Formula  Symmetry  Method  Remark  ΔH_mix relative to CsLaS2 (R-3m) and CsLaTe2 (R-3m) [meV atom⁻¹]
Cs3La3TeS5  Cm  N12-SX  doubtful: it includes the strain energy of another functional's geometry  16.74